First-principles data

compound, symmetry, system, method, remark, result
tetragonal GeSi5, I-4m2, -2% [110] uniaxial strain, r²SCAN, -, a 3.844 Å; cell parameter along the c axis 16.50 Å; ρ 2.903 g/cc; average distance from each atom to its closest neighbor 2.357 Å; minimum first-shell coordination distance d_min of Ge 2.384 Å; largest Ge–ligand distance in the first coordination shell 2.384 Å
trigonal ZrSi2O6, P-31m, in the ZrGe2O6 lattice, revPBE0, -, calculated E_g 5.7 eV
tetragonal Au2YSi2, I4/mmm, in the YFe2Si2 lattice, HSEsol, -, N(E) within ~0.2 eV of E_F 0.168 states/eV per atom
tetragonal CuAuPd2, P4/mmm, -, HSE06, -, N(E) within ~0.2 eV of E_F 0.335 states/eV per atom; Fermi velocity averaged over the Fermi surface 8.175 10⁵ m/s
ZnPt2In, Pmm2, -, HSEsol, -, lowest optical-branch frequency at the BZ center (negative for an imaginary mode) 46.01 cm⁻¹
tetragonal Al3In2N5, I-4m2, -, HSE06, -, calculated E_g 2.3 eV
InGa5Al2O12, P1, -, PBEsol, -, Voigt–Reuss–Hill shear modulus 76.83 GPa; VRH Young's modulus 202.9 GPa; largest normal-mode wavenumber at the simulation cell's Brillouin-zone center 736.2 cm⁻¹; ΔE_mix vs. R-3 In3AlO6 and R-3 Ga3AlO6 13.50 meV per atom; Hill-averaged Poisson ratio 0.320; longitudinal sound velocity v_l (polycrystalline) 7.047 km s⁻¹
LaIn3Cu4O8, R-3m, -, PBEsol, doubtful: the cell and its end members may not have kept one structure, ΔE_mix vs. R-3m LaCuO2 and R-3m InCuO2 48.16 meV per atom
orthorhombic PtPd5Ge3, Amm2, -, r²SCAN, -, ρ 11.51 g/cc; average distance from each atom to its closest neighbor 2.517 Å; a 3.581 Å; b-axis length 11.48 Å; cell parameter along the c axis 6.632 Å; mean nearest-neighbour (NN) distance of platinum for a coordination number of 10 2.758 Å
RbScGeCl6, P312, -2.25% biaxial strain in the (10-10) plane, PBEsol, without LO-TO splitting, highest Γ-point phonon frequency 307 cm⁻¹
triclinic InSe3, P1, -, M08-HX, -, calculated E_g 3.8 eV
hexagonal NiNbGe, P63mc, -, PBEsol, without LO-TO splitting, highest Γ-point phonon frequency 275 cm⁻¹
cubic SnNbBa2O6, Fm-3m, -, PBEsol, -, N(E) within ~0.4 eV of E_F 0.214 states/eV per atom; Voigt–Reuss–Hill shear modulus 64.42 GPa; VRH Young's modulus 167.2 GPa; largest normal-mode wavenumber at the simulation cell's Brillouin-zone center 721.5 cm⁻¹; Hill-averaged Poisson ratio 0.298; longitudinal sound velocity v_l (polycrystalline) 5.844 km s⁻¹
orthorhombic V3NbC4, Pmmm, -, PBEsol, -, lowest optical-branch frequency at the BZ center (negative for an imaginary mode) 153.1 cm⁻¹
cubic In5Al3Ni4, P-43m, -, MACE-MPA-0 (machine-learned potential), -, isotropic aggregate V_S 2.237 km s⁻¹; Θ_D (elastic) 282.4 K
orthorhombic Ni4PdCo, Cmmm, +2.25% biaxial strain parallel to (001), r²SCAN, -, N(E) within ~0.2 eV of E_F 1.053 states/eV per atom; spin polarization P close to the Fermi level -71.21 %; maximum local spin moment 2.121 μB; strain energy 3.266 meV per atom; ⟨σ_∥⟩ (tension positive) 2.918 GPa